DFT results

compound  space group  observed  theory  result
BaTeO3  R3c  -  DFT (r2SCAN)  calculated density 5.84 g/cm^3; E_hull (compound itself excluded from the hull) 44 meV per atom; cohesive energy of the solid 4.62 eV/atom
Ac2PbSe (actinium lead selenide)  R-3m  -  r²SCAN+rVV10  calculated density 8.47 g/cm^3; E_hull (compound itself excluded from the hull) 34 meV per atom; cohesive energy of the solid 4.83 eV/atom; DOS at E_F 0.22 per eV per atom
ScAsS  C2/m  -  DFT (r2SCAN)  calculated density 4.25 g/cm^3; cohesive energy of the solid 4.65 eV/atom; DOS at E_F 0.208 per eV per atom
IrSbS  Pca21  IrSbS (tolovkite, P213): density 10.5 g/cm³  r²SCAN+rVV10  calculated density 10.36 g/cm^3; cohesive energy of the solid 5.09 eV/atom